1. reaction Ru(C6H6)(chd)* → Ru(chd)* + C6H6* on Al-terminated RuAl(100) precovered with 14.9 Al per nm², 1.61 nm² cell, chd: 1,3-cyclohexadiene: RPBE//rev-vdW-DF2 (remark: the barrier may be too high, as the path starts above the reactants' lowest state; the layer is metastable; DFT didn't follow the whole path; the reactant is unbound in this method, so this means little) activation barrier from the adsorbed reactant 1.59 eV
2. reaction Al(CH3)2Cl* → Al(CH3)2* + Cl* on Al-terminated θ-CuAl2(001) precovered with 8.2 Cl per nm², lateral cell area: 1.46 nm²: rev-vdW-DF2 (remark: this method missed its lab check on clean surfaces' barriers; the surface itself rearranges; the layer rearranges into a higher form than its reference, and a lower one may exist; only an estimate, as no saddle converged) activation barrier from the adsorbed reactant 1.40 eV, energy of the transition state relative to the gas-phase reactant 0.97 eV
3. the reaction Ru(acac)2(CO)2* → Ru(acac)2(CO)* + CO* on Ru(0001) precovered with 15.7 Zn per nm², 1.59 nm² cell, acac: acetylacetonate: r2SCAN+rVV10//rev-vdW-DF2 (remark: the same calculation in rev-vdW-DF2 missed its lab check on clean surfaces' barriers) activation barrier from the adsorbed reactant 1.48 eV, energy of the transition state relative to the gas-phase reactant 0.81 eV
4. the reaction Rh(MeCp)(chd)* → Rh(cyclo[CH2CHCHCHCHCH])(MeCp)* + H* on Rh(111) precovered with 7.6 O per nm², 1.57 nm² cell, chd: 1,3-cyclohexadiene: r2SCAN+rVV10//rev-vdW-DF2 (remark: the same calculation in rev-vdW-DF2 missed its lab check on clean surfaces' barriers; includes a transfer of charge that depends on the cell, and is probably overstated; the layer has a lower arrangement that the search missed; the layer rearranges into a higher form than its reference, and a lower one may exist; the search may have missed a lower arrangement of the layer; the slab's lower magnetic state isn't used) activation barrier from the adsorbed reactant 0.57 eV
5. reaction TiCp2* → Ti(Cp)* + (Cp)* on Si-terminated C49-TiSi2(021) (axes a < c < b): optB88-vdW//rev-vdW-DF2 (remark: the same calculation in rev-vdW-DF2 missed its lab check; the surface itself rearranges) activation barrier from the adsorbed reactant 0.78 eV
6. reaction CoCp(CO)2* → Co(cyclo[CCHCHCHCH])(CO)2* + H* on Si-terminated CoSi2(111) precovered with 8.1 Cl per nm², lateral cell area: 1.49 nm²: optB88-vdW//rev-vdW-DF2 (remark: the same calculation in rev-vdW-DF2 missed its lab check on clean surfaces' barriers; the surface itself rearranges; the layer rearranges into a higher form than its reference, and a lower one may exist) activation barrier from the adsorbed reactant 2.49 eV, energy of the transition state relative to the gas-phase reactant 1.86 eV
7. NH3* → NH2* + H* on Si/Ti-terminated Ti5Si3(0001): rev-vdW-DF2 (remark: this method missed its lab check; the program warned about an electronic state) activation barrier from the adsorbed reactant 0.67 eV, energy of the transition state relative to the gas-phase reactant -0.59 eV
8. reaction OH* → H* + O* on Ru/Si-terminated CsCl-type RuSi(110) precovered with 13.4 O per nm², lateral cell area: 0.97 nm²: RPBE//rev-vdW-DF2 (remark: the surface itself rearranges; the layer rearranges into a lower form than its reference; the layer has a lower arrangement that the search missed; the barrier may be too high, as the path starts above the reactants' lowest state; counts from the reactant's rearranged layer; the top may be too high, as its layer is in a higher form than the reactant's; may include a further rebuilding of the surface) activation barrier from the adsorbed reactant 1.99 eV
9. Si2Cl6* → SiCl2SiCl3* + Cl* on the Ni/Si-terminated NiSi(010) surface (lattice parameters b < a < c): rev-vdW-DF2 (remark: this method missed its lab check; DFT didn't follow the whole path) activation barrier from the adsorbed reactant 0.27 eV, energy of the transition state relative to the gas-phase reactant -0.27 eV
10. the reaction Al(C2H5)3* → Al(C2H5)2* + C2H5* on Al/Ir-terminated IrAl(110) precovered with 3.9 C2H5 per nm², 1.02 nm² cell: optB88-vdW//rev-vdW-DF2 (remark: the same calculation in rev-vdW-DF2 missed its lab check on clean surfaces' barriers; an adsorbed state may be short-lived; it may split as it lands) activation barrier from the adsorbed reactant 0.26 eV
11. Si(CH3)3(OC(CH3)(CHC(CH3)(O)))* → Si(CH3)2(OC(CH3)(CHC(CH3)(O)))* + CH3* on the Pt(111) surface: RPBE//rev-vdW-DF2 (remark: the reactant is unbound in this method, so this means little) activation barrier from the adsorbed reactant 1.56 eV
12. splitting of surface-bound SiH3Cl into surface-bound SiH3 and Cl on the Co/Si-terminated (100) face of CoSi already carrying 3.4 CO adsorbates per square nanometer, lateral cell area: 1.17 nm²: r2SCAN+rVV10//rev-vdW-DF2 (remark: the same calculation in rev-vdW-DF2 missed its lab check on clean surfaces' barriers; it may split as it lands; the barrier may be too high, as the path starts above the reactants' lowest state; the slab's lower magnetic state isn't used) activation barrier from the adsorbed reactant 0.46 eV
13. reaction cyclo[C(CH3)CH2CH2CHCH]* → MeCpH* + H* on Ir(100), MeCpH: 1-methylcyclopentadiene: optB88-vdW//rev-vdW-DF2 (remark: the same calculation in rev-vdW-DF2 missed its lab check) activation barrier from the adsorbed reactant 0.17 eV
14. Hf(HBr)(NH2)Br2* formation from Hf(NH3)Br3* on Hf/N-terminated HfN(100): optB88-vdW//rev-vdW-DF2 (remark: the same calculation in rev-vdW-DF2 missed its lab check) activation barrier from the adsorbed reactant 1.68 eV
15. elementary step SiH3Cl* → SiH2Cl* + H* on the F-precovered (10.1 per nm²) Si-terminated RhSi(011) surface of MnP type, axes b < a < c, lateral cell area: 1.58 nm²: RPBE//rev-vdW-DF2 (remark: the surface itself rearranges; the layer rearranges into a lower form than its reference; an adsorbed state may be short-lived; the layer has a lower arrangement that the search missed; the saddle has no imaginary mode on a rigid slab; counts from the reactant's rearranged layer; may include a further rebuilding of the surface; the saddle is mainly another motion than the bond's breaking; the reactant is unbound in this method, so this means little) activation barrier from the adsorbed reactant 0.29 eV
16. HI(ads) → H(ads) + I(ads) over Mo(110) at 2.9 nm⁻² (CH3)3CN precoverage, lateral cell area: 1.75 nm²: rev-vdW-DF2 (remark: this method missed its lab check on clean surfaces' barriers; the saddle is mainly another motion than the bond's breaking) activation barrier from the adsorbed reactant 0.10 eV, reverse activation barrier from the separately adsorbed products 2.72 eV